Calculated properties

Ge0.514Pb0.486Te (Fm-3m), substitutionally disordered alloy
functional: r2SCAN+rVV10
remark: The cell didn't keep the structure that is given, since the atoms of one kind of site moved 0.15 Å together, so its values are those of a distorted form
mean Pb–Te bond distance in the given structure: 3.23 Å
mean Ge–Te bond distance in the given structure: 3.10 Å

Cu0.375Mg0.625O (Fm-3m), substitutionally disordered alloy
functional: r2SCAN
remark: The cell didn't keep the structure that is given, since it was strained by 5%, so its values are those of a distorted form
mean Mg–O bond distance in the given structure: 2.11 Å
mean Cu–O bond distance in the given structure: 2.14 Å